Computed values

With PBEsol ΔSCF on r²SCAN geometries, we obtain for a Cu-on-Ga substitution (CuGa) in zinc-blende gallium monoarsenide (charge -2, atom: As with 1 Cu at 2.36 Å and 3 Ga at 2.42 Å, 2.4 Å from the defect) (remark: such values missed their lab check; one k-point can split like atoms by about 0.3 eV) an As 3d core-level shift relative to the perfect crystal of -0.83 eV.
With r²SCAN ΔSCF, we obtain for an As-on-Si substitution neighboring a Si-site vacancy (AsSi–VSi) in alpha-quartz silicon(IV) oxide (charge -3, atom: As with 4 O at 1.61 to 1.75 Å, part of the defect) (remark: such values missed their lab check; an unsure alignment) an As 3d core-level binding energy shift relative to substitutional As on the Si site in charge state +1 of -4.30 eV and an initial-state contribution to the As 3d core-level shift relative to substitutional As on the Si site in charge state +1 of -4.30 eV.
With r²SCAN ΔSCF, we obtain for a Ga-site vacancy neighboring interstitial H (V_Ga–H_i) in CuAu-I ordered InGaAs2 (#115) (In and Ga in alternate (001) planes (the real alloy is mostly random), charge -2, atom: As with 1 H at 1.51 Å, 1 Ga at 2.46 Å and 2 In at 2.62 Å, 1.5 Å from the defect) (remark: such values missed their lab check; one k-point can split like atoms by about 0.3 eV) an As 3d core-level shift relative to the perfect crystal of -0.03 eV, an initial-state As 3d binding-energy shift with respect to the pristine crystal of -0.26 eV and a core-hole screening component of the arsenic 3d XPS chemical shift vs. the defect-free crystal of 0.23 eV.
With PBEsol ΔSCF on HSE06 geometries, we obtain for an As atom (bonded to 1 H at 1.51 Å, 1 Al at 2.44 Å, 1 Ga at 2.53 Å and 1 In at 2.65 Å; bonded to the added H; 1.4 Å into the In0.5Ga0.5As from the interface) at a regular As-As bond with added H (charge +1; 1.4 Å into the In0.5Ga0.5As from the interface) in a stack of Al2O3-covered, arsenic-terminated In0.5Ga0.5As(001) (remark: atoms' shifts narrowly missed their lab check; one small model of the interface; the alloy is an ordered stand-in) an As 3d binding energy shift with respect to the same atom without the defect of 0.43 eV, an initial-state contribution to the As 3d core-level shift relative to the same atom without the defect of 0.15 eV and a final-state term of ΔEB(As 3d) relative to the same atom in the defect-free model of 0.28 eV.